OFR2 gives La2TiN2TeS (space group I4mm) (remark: doubtful: it includes the strain energy of another functional's geometry) an energy relative to the composition-weighted average of La₂TiN₂S₂ and La₂TiN₂Te₂ in their I4/mmm forms of 8.982 meV per atom.